Relaxed structures from a DFT study of atomic N adsorbed on Al/Co-terminated CoAl(110) precovered with 6.6 AlCl per nm²

They can include metastable forms and reference structures, such as a clean host or a free molecule. Learned potentials proposed many of the starting structures, and made any amorphous part.

A slab (Al38Cl6Co32N), relaxed in rev-vdW-DF2 with the first 32 atoms held:
77
Lattice="9.8332 0 0 -3.2777 9.2708 0 0 0 22.5" pbc="T T F"
Al 0 0 6
Co 2.458 0 6
Al 4.917 0 6
Co 7.375 0 6
Co -0.819 2.318 6
Al 1.639 2.318 6
Co 4.097 2.318 6
Al 6.555 2.318 6
Al -1.639 4.635 6
Co 0.819 4.635 6
Al 3.278 4.635 6
Co 5.736 4.635 6
Co -2.458 6.953 6
Al 0 6.953 6
Co 2.458 6.953 6
Al 4.917 6.953 6
Co 0.819 1.159 8.007
Al 3.278 1.159 8.007
Co 5.736 1.159 8.007
Al 8.194 1.159 8.007
Al 0 3.477 8.007
Co 2.458 3.477 8.007
Al 4.917 3.477 8.007
Co 7.375 3.477 8.007
Co -0.819 5.794 8.007
Al 1.639 5.794 8.007
Co 4.097 5.794 8.007
Al 6.555 5.794 8.007
Al -1.639 8.112 8.007
Co 0.819 8.112 8.007
Al 3.278 8.112 8.007
Co 5.736 8.112 8.007
Al 0.003 0.002 10.036
Al 4.929 0.017 10.028
Co -0.787 2.289 9.993
Al 1.663 2.296 10.027
Al 6.574 2.344 9.963
Co 0.826 4.613 9.983
Al 3.279 4.639 10.036
Al 8.192 4.633 9.981
Co 5.698 4.656 9.993
Al -0.023 6.921 9.989
Co 2.448 6.968 10.045
Al 4.888 6.969 10.027
Co 7.351 6.952 9.983
Co -0.802 9.266 10.045
Co 7.386 0.012 10.063
Co 4.104 2.332 10.063
Al -0.011 3.472 11.937
Co 7.394 3.503 11.918
Al 1.588 5.736 11.947
Al 6.555 5.782 11.937
Al -1.677 8.044 11.947
Co 5.886 1.371 12.013
Al 3.347 1.138 12.086
Al 8.239 1.235 12.108
Co 2.451 3.468 12.118
Al 4.973 3.544 12.108
Co -0.87 5.723 12.079
Co 0.669 7.899 12.081
Co 5.731 8.102 12.118
Al 3.235 8.17 12.086
Co 0.876 1.133 12.17
Co 4.054 5.839 12.17
N 4.927 0.015 12.585
Al 8.028 4.401 13.905
Al 1.457 2.437 14.038
Al 3.076 4.761 14.034
Al -0.104 6.807 13.993
Al 5.089 6.821 14.038
Al -3.092 9.123 14.034
Cl -0.417 3.294 15.43
Cl 6.523 5.341 15.43
Cl 1.576 6.157 15.442
Cl -1.276 8.174 15.442
Cl 3.003 3.075 15.706
Cl 5.176 8.492 15.706

A slab (Al38Cl6Co32N), relaxed in rev-vdW-DF2 with the first 32 atoms held:
77
Lattice="9.8332 0 0 -3.2777 9.2708 0 0 0 22.5" pbc="T T F"
Al 0 0 6
Co 2.458 0 6
Al 4.917 0 6
Co 7.375 0 6
Co -0.819 2.318 6
Al 1.639 2.318 6
Co 4.097 2.318 6
Al 6.555 2.318 6
Al -1.639 4.635 6
Co 0.819 4.635 6
Al 3.278 4.635 6
Co 5.736 4.635 6
Co -2.458 6.953 6
Al 0 6.953 6
Co 2.458 6.953 6
Al 4.917 6.953 6
Co 0.819 1.159 8.007
Al 3.278 1.159 8.007
Co 5.736 1.159 8.007
Al 8.194 1.159 8.007
Al 0 3.477 8.007
Co 2.458 3.477 8.007
Al 4.917 3.477 8.007
Co 7.375 3.477 8.007
Co -0.819 5.794 8.007
Al 1.639 5.794 8.007
Co 4.097 5.794 8.007
Al 6.555 5.794 8.007
Al -1.639 8.112 8.007
Co 0.819 8.112 8.007
Al 3.278 8.112 8.007
Co 5.736 8.112 8.007
Al 4.883 0.023 10.039
Co 7.331 0.023 10.014
Al 1.632 2.303 10.014
Co 4.084 2.325 10.042
Al 6.551 2.313 10.027
Al -1.61 4.614 10.01
Co 0.842 4.62 10.021
Co 5.764 4.645 9.995
Al 3.302 4.672 9.993
Co -2.426 6.925 10.001
Al -0.002 6.954 10.027
Co 2.447 6.993 10.005
Al 4.915 6.957 9.987
Al 6.535 9.244 9.958
Co 9.003 2.3 10.054
Co -0.832 9.256 10.068
Al 4.955 3.55 11.944
Al 1.683 5.842 11.939
Co 5.719 8.095 11.908
Co 0.674 0.958 12
Al 0.075 3.415 12.042
Al 6.58 5.799 11.995
Al 3.253 8.143 12
Al 8.154 1.085 12.106
Al 3.193 1.213 12.061
Co 7.386 3.474 12.089
Co 2.627 3.701 12.104
Co -0.748 5.71 12.085
Co 4.149 5.891 12.085
Al -1.713 8.033 12.108
Co 5.68 1.199 12.192
Co 0.749 8.127 12.187
N 1.629 2.313 12.594
Al 5.076 7.25 13.863
Al 4.846 0.022 14.018
Al 6.396 2.494 14.022
Al -1.611 4.597 13.97
Al 3.41 4.822 14.001
Al 0.15 6.755 14.014
Cl 1.782 5.574 15.443
Cl 4.729 3.625 15.461
Cl 8.016 2.882 15.646
Cl -1.456 6.303 15.643
Cl 4.904 7.523 15.961
Cl 1.374 9.269 16.147

A slab (Al38Cl6Co32N), relaxed in rev-vdW-DF2 with the first 32 atoms held:
77
Lattice="9.8332 0 0 -3.2777 9.2708 0 0 0 22.5" pbc="T T F"
Al 0 0 6
Co 2.458 0 6
Al 4.917 0 6
Co 7.375 0 6
Co -0.819 2.318 6
Al 1.639 2.318 6
Co 4.097 2.318 6
Al 6.555 2.318 6
Al -1.639 4.635 6
Co 0.819 4.635 6
Al 3.278 4.635 6
Co 5.736 4.635 6
Co -2.458 6.953 6
Al 0 6.953 6
Co 2.458 6.953 6
Al 4.917 6.953 6
Co 0.819 1.159 8.007
Al 3.278 1.159 8.007
Co 5.736 1.159 8.007
Al 8.194 1.159 8.007
Al 0 3.477 8.007
Co 2.458 3.477 8.007
Al 4.917 3.477 8.007
Co 7.375 3.477 8.007
Co -0.819 5.794 8.007
Al 1.639 5.794 8.007
Co 4.097 5.794 8.007
Al 6.555 5.794 8.007
Al -1.639 8.112 8.007
Co 0.819 8.112 8.007
Al 3.278 8.112 8.007
Co 5.736 8.112 8.007
Co 2.442 0.002 10.01
Al 9.824 0.009 10.018
Co -0.798 2.332 10.011
Al 1.63 2.324 10.031
Co 4.096 2.309 9.996
Al 6.553 2.319 9.988
Al 3.289 4.632 10.022
Al -1.626 4.656 10.012
Co 5.738 4.661 10.014
Co 2.45 6.924 10.035
Al 4.913 6.947 10.031
Al -0.013 6.95 9.987
Co 7.345 6.962 10.025
Al 1.63 9.26 9.999
Co 4.085 9.269 9.994
Co 0.841 4.637 10.064
Al 3.287 1.146 11.949
Al 8.16 1.183 11.935
Al 4.947 3.455 11.936
Co 7.368 3.47 11.949
Al 3.254 8.132 11.935
Al -1.72 8.154 12.032
Co 5.722 1.142 12.092
Co 2.507 3.425 12.102
Al -0.055 3.511 12.098
Al 1.748 5.705 12.127
Al 6.605 5.765 12.118
Co -0.776 5.931 12.07
Co 0.727 8.086 12.075
Co 5.685 8.146 12.105
Co 0.799 1.176 12.16
Co 4.137 5.792 12.156
N 0.479 6.616 13.152
Al 6.657 2.474 13.908
Al 9.612 0.151 14.03
Al 1.82 2.198 14.025
Al 3.492 4.479 14.028
Al 4.721 7.094 14.024
Al 1.597 9.24 13.958
Cl 3.275 0.722 15.434
Cl 8.163 1.563 15.441
Cl 5.295 3.588 15.445
Cl 2.866 7.968 15.406
Cl 1.91 3.855 15.687
Cl 6.278 7.733 15.687
